Simulation summary

Calculations on the (11-20) surface plane of rubidium potassium cadmium phosphide Rb2K2CdP2 [R-3m] (14.5 Å thick film) with DFT-r2SCAN yield an ionization potential of 2.71 eV.
With DFT-HSE06, we obtain for the Mg2STe (110) surface [I-42d] (10.7 Å thick film) an ionization potential of 6.34 eV.
With DFT-PBEsol, we obtain for a (101) surface slab of Sr2Sb2Te (~12 Å thick, indexed on the ordered crystal's axes, outermost Sb replaced by Bi) an ionization potential of 2.61 eV.
Calculations on a two-dimensional structure of scandium selenide ScSe2 with DFT-r2SCAN yield an ionization potential of 6.37 eV.
Calculations on a two-dimensional structure of ZrSn2S5Se [Cm] (N = 2 layers) with rVV10 yield an ionization potential of 6.24 eV.
With TASK, we obtain for the strontium tellurate (001) surface [Pbcn] (7.6 Å thick film) an ionization potential of 6.77 eV.
Calculations on the HgZn3STe3 (010) surface [Amm2] (12.7 Å thick film) with DFT-r2SCAN yield an ionization potential of 5.40 eV.
Calculations on the (100) surface plane of beryllium zinc sulfide BeZnS2 [Pna21] (6.2 Å thick film) with DFT-HSE06 yield an ionization potential of 6.94 eV.
With DFT (LDA), we obtain for the Ga5NP3As (11-20) surface [R3m] (3.8 Å thick film) an ionization potential of 5.83 eV.
With DFT (LDA), we obtain for the NaAg2AsO4 (100) surface [I-42m] (9.9 Å thick film) an ionization potential of 5.85 eV.
Calculations on a neutral Ge-on-I antisite (next to 1 Ge and 2 Sr) in a sheet of SrGe2I6 (27-atom cell) with DFT-r2SCAN yield an ionization potential of 5.49 eV.
With DFT-PBEsol, we obtain for the (11-20) surface plane of potassium lead phosphide KPbP [P63mc] (6.2 Å thick film) an ionization potential of 3.63 eV.
Calculations on S-site As (AsS) in a sheet of Ga2SeS (1 out of 8) with DFT-HSE06 (remark: doubtful) yield an ionization potential of 6.17 eV.
With rev-vdW-DF2, we obtain for a two-dimensional structure of Sb4STe5 (remark: doubtful) an ionization potential of 5.05 eV.
Calculations on the BeGeN2 (100) surface [Pna21] (12.9 Å thick film) with DFT-HSE06 yield an ionization potential of 6.19 eV.
Calculations on the (010) surface of Y2CoMnO6 [P21/c] (5.6 Å film) with DFT-HSE06 yield an ionization potential of 6.57 eV.
With DFT-HSE06, we obtain for the Tl2ReCl2Br4 (110) surface [C2/m] (11.5 Å thick film) (remark: not the ground state) an ionization potential of 6.69 eV.
With DFT (LDA), we obtain for a (11-20) surface slab of barium hexafluorotitanate (~7 Å thick) an ionization potential of 9.51 eV.
Calculations on the InHBr (001) surface [C2/m] (13.4 Å thick film) with DFT-r2SCAN yield an ionization potential of 5.59 eV.
With HISS, we obtain for the (100) surface of BaAlSiF [P4/nmm] (16.8 Å film) an ionization potential of 3.40 eV.
Calculations on the LuTeH (11-20) surface [P-6m2] (7.7 Å thick film) with DFT-HSE06 yield an ionization potential of 5.41 eV.
Calculations on the HgGeSe (010) surface [P21/m] (5.9 Å thick film) with DFT-r2SCAN yield an ionization potential of 5.08 eV.
With r²SCAN+D3(BJ), we obtain for the (010) surface plane of indium aluminum nitride InAl2N3 [Cc] (9.7 Å thick film) an ionization potential of 5.33 eV.
With DFT-r2SCAN, we obtain for the (110) surface of rock-salt SrS [Fm-3m] (8.4 Å film) an ionization potential of 4.35 eV.